Calculated properties

When Co3Pt [Pmmn] is calculated with r2SCAN meta-GGA, the bulk modulus is 231 GPa.

When orthorhombic La5PtGa3P [Imm2] is calculated with r2SCAN meta-GGA (remark: the magnetic order is undecided), the largest atomic moment is 0.08 μB, the magnetisation is 0.03 T and the size of the spin polarisation at Fermi level is 7 %.

We ran r2SCAN+rVV10 on orthorhombic YAu4P2F [Pmmn] and found that its volume is 20.9 Å³ per atom.

When BaLa3Y2ScHfO12 [P-1] is calculated with r2SCAN meta-GGA, the density is 6.51 g/cm³, the energy above competing phases is 30 meV/atom and the cohesive energy is 7.06 eV/atom.

When orthorhombic LiLaV2O6 [Cmmm] is calculated with r2SCAN meta-GGA, the net magnetic moment is 0.00 μB per atom.

We ran r2SCAN meta-GGA on orthorhombic Mn3RuSi [P212121] and found that its density is 7.10 g/cm³, its energy above competing phases is -22 meV/atom, its cohesive energy is 4.50 eV/atom and its states at Fermi level is 0.23 per eV per atom.

We ran rev-vdW-DF2 on cubic K2Sn2Se3 [P213] and found that its density is 4.24 g/cm³ and its energy above competing phases is -19 meV/atom.

We ran r2SCAN meta-GGA on triclinic YAg3PdO4 [P1] and found that its density is 7.19 g/cm³, its energy above competing phases is 134 meV/atom, its cohesive energy is 4.34 eV/atom and its states at Fermi level is 0.10 per eV per atom.

We ran HSE06 hybrid DFT on Co4MnO8 [P21/c] and found that its largest atomic moment is 2.55 μB, its magnetisation is 0.00 T and its lead of parallel spins over the best other order is -27 meV per magnetic atom.

When Cu8Fe2O7 [C2] is calculated with r2SCAN+U, the bulk modulus is 60 GPa.

We ran r2SCAN+rVV10 on cubic ordered Mg1.5Zn0.5Co [Fd-3m] and found that its largest atomic moment is 1.72 μB, its magnetisation is 0.00 T, its size of the spin polarisation at Fermi level is 0.00 % and its lead of parallel spins over the best other order is -29 meV per magnetic atom.

When NiPtGeO5 [Pc] is calculated with r2SCAN+U, the formation energy is -0.99 eV per atom.